L12 AuCu3 in Pm-3m / EAM (force field) (remark: without LO-TO splitting) / highest zone-center phonon 223 cm-1
Tl₃TeBr in #12, (100) plane strained biaxially by -3% / DFT (PBEsol) (remark: without LO-TO splitting) / highest zone-center phonon 110 cm-1